DFT results

An O atom (neighbours Zn at 1.94 Å (which has 3 O), Zn at 1.98 Å (4 O), Zn at 2.05 Å (4 O), Zn at 2.25 Å (3 O); 2.91 Å from the defect) at an O vacancy (charge 0; the missing O was bonded to 1 In and 3 Zn; nearest metals Zn at 1.5 Å, Zn at 2.0 Å, Zn at 2.4 Å, In at 2.5 Å and Zn at 3.1 Å) in amorphous indium-zinc oxide (1:5 In:Zn) was studied in LAK with a full core hole on r2SCAN geometries (remark: such values missed their lab check; a learned potential made the glass), where its change in oxygen K-edge X-ray absorption onset energy from that of the same atom without the defect equals -0.76 eV and its shift of the intensity-weighted mean energy of the O K-edge absorption vs. the same atom with the defect absent equals -0.30 eV.
An O atom (neighbours Ga at 1.87 Å (which has 5 O), In at 2.09 Å (5 O), In at 2.12 Å (5 O); 2.28 Å from the defect) at an O vacancy (charge +2; the missing O was bonded to 2 In and 2 Ga; nearest metals Ga at 2.0 Å, Ga at 2.1 Å, In at 2.4 Å, In at 2.5 Å and Ga at 3.2 Å) in amorphous indium-gallium oxide (1:1 In:Ga) was studied in LAK with a full core hole on r2SCAN geometries (remark: such values missed their lab check; a learned potential made the glass), where its change in oxygen K-edge X-ray absorption onset energy from that of the same atom without the defect equals 0.39 eV and its shift of the intensity-weighted mean energy of the O K-edge absorption vs. the same atom with the defect absent equals -0.12 eV.